Crystal; Symmetry; Case; Method; Remark; Result
PdAl; P213; +0.75% shear strain between [110] and [001]; MEAM (force field); -; "strain-induced change in total energy 0.093 meV per atom; shear stress τ 0.293 GPa"
FrKTiCl₆; F4̄3m; -; PET-MAD-S 1.6 (machine-learned potential); -; average volume per atom 28.9 Å^3/atom
NiS₂; Pa3̄; using the AgS₂ cell parameters; r2SCAN; -; net magnetic moment μ 0.67 μ_B/atom
ordered Hf₀.₅Zr₀.₅O₂; Cmmm; biaxial ε_∥ = +1.5%, (100) plane; r2SCAN; without LO-TO splitting; ω_max(Γ) 775 1/cm
Cd₃Be₃S₅Te; P3m1; -; BEEF-vdW; -; average volume per atom 21.5 Å^3/atom
ScFeO₃; Amm2; -; r2SCAN; "not the ground state; without LO-TO splitting"; ω_max(Γ) 691 1/cm
Mg₂H₂O₃; P3̄m1; -; N12; -; computed band gap E_g 4.19 eV
MgCd₃Se₃S; R3m; -; WC; -; electron band mass 0.11 m_e
Na₂CdPbO₄; I4̄2m; -; SevenNet-0 (machine-learned potential); -; "c44 19.02 GPa; Poisson's ratio (Hill) 0.379"
SrLaAuGa; F4̄3m; -; r2SCAN; -; formation energy -0.65 eV atom⁻¹
L12 PtCo₃; -; -; WC; -; frequency of the lowest Γ-point optical mode (negative values denote imaginary frequencies) 142.1 1/cm
KTlH₂F₄; I422; -; HSE06; -; electron band mass 0.93 m_e
Bi₃InS₆; R3m; biaxial ε_∥ = +4.5%, (0001) plane; HSE06+D3(BJ); -; computed band gap E_g 0.95 eV
Ti₃MoC₂As₂; P3m1; -; HSEsol+SOC; -; mean density of states in a window of roughly ±0.2 eV centred on E_F 0.189 states/eV per atom
AgPt3; Pmmm; on the lattice of RhPt3; r2SCAN-L; -; "mean density of states in a window of roughly ±0.2 eV centred on E_F 1.281 states/eV per atom; ⟨v_F⟩ 2.889 10⁵ m/s"
ordered Ba₀.₅Ca₀.₅As; P6̄m2; -; HSE06; -; computed smallest direct gap 1.116 eV
Al2PSb; P3m1; at 1 GPa; r2SCAN; -; relative volume variation -1.409 %
KH2SI; Pmma; -; r2SCAN; -; electron band mass 0.42 m_e
Rh2PtIn; P4/mmm; -; PET-OMat-S (machine-learned potential); -; frequency of the lowest Γ-point optical mode (negative values denote imaginary frequencies) 100.1 1/cm
YInGe₂O₇; C2; biaxial ε_∥ = -2%, (001) plane; r2SCAN; -; "unit cell dimension a 6.741 Å; cell length b 8.752 Å; lattice constant c 4.998 Å; density 5.283 g/cm3; average nearest-neighbour interatomic distance 1.821 Å; shortest O nearest-neighbour distance 1.739 Å"
Zr₂Si₃C₄Ge; R3m; under 6 GPa; r2SCAN; -; frequency of the lowest Γ-point optical mode (negative values denote imaginary frequencies) 36.34 1/cm
NaLaHf₂O₆; R3; -; PBEsol; "doubtful; without LO-TO splitting"; ω_max(Γ) 799 1/cm
ordered Mg₀.₇₅Zn₀.₂₅Se; Amm2; biaxial ε_∥ = -1%, (010) plane; r2SCAN; -; average volume per atom 26.3 Å^3/atom
Mo3Mn; Cmmm; -; PBEsol; -; B_0 261 GPa